Simulation summary

At the HSE06 on r2SCAN geometries level, an O atom (bonded to 1 In, 1 Ga and 1 Zn; 3.52 Å from the defect) at an O vacancy holding one H (charge +1; as H on metal; the missing O was bonded to 1 In, 1 Ga and 2 Zn; nearest metals Ga at 1.9 Å, Zn at 2.4 Å, Zn at 2.5 Å, In at 2.8 Å and Ga at 3.3 Å) in melt-quenched amorphous InGaZnO4 (quench rate 270 K/ps) (remark: such values missed their lab check; a learned potential made the glass) shows a quadrupole coupling C_Q of ¹⁷O of -4.90 MHz.